Computed values

[r2SCAN] C1 Ta2 (P-3m1), Cl bound to the Ta vacancy, Cl neighboring 3 Ta and 3 C, vacancy creation included, reference states: Cl2(g) for added Cl, elemental tantalum for removed Ta (remark: not checked against measurements): dissolution energy neglecting zero-point vibrations = 4.11 eV, ZPE-corrected solution energy = 4.15 eV
[r2SCAN ΔSCF on r2SCAN+rVV10 geometries] α-cristobalite SiO2 (101) with a trimethylsiloxy grafting density of 2.4 nm⁻² and a surface OH density of 2.4 nm⁻², Cl atom (bonded to Sn; Cl-Sn 2.33 Å; one of 3 alike) of intact adsorbed SnCl4, coverage = 0.61/nm2 (remark: its lab check passed, but had no case like this; one of several forms of this termination): Cl 2p3/2 binding energy (referenced to the vacuum level of the adsorbate-free surface, calibrated to one measured line) = 204.45 eV
[rev-vdW-DF2//r2SCAN+rVV10] adsorbate-free GaAs(001)-β2(2×4), reaction PH2C(CH3)3(g) → PHC(CH3)3* + H* (dissociative adsorption) at the two atoms of one dimer (bare As and bare As), dimer in the top layer, surface cell of 2.55 nm² (remark: not checked against measurements): reaction energy with the separated reactants as the zero of energy, to the product = -0.18 eV
[rev-vdW-DF2] untwisted (0°) bilayer of MgCl2 atop PtSe2 with the bottom-to-top stacking sequence AbC BcA, stacking listed bottom to top, anions in uppercase, layers strained to a common in-plane lattice constant (remark: not checked against measurements; sensitive to the choice of valence shells): stacking energy relative to AbC AbC = -1.09 meV per unit cell, distance from the top atomic plane of the lower layer to the bottom atomic plane of the upper layer = 3.175 angstrom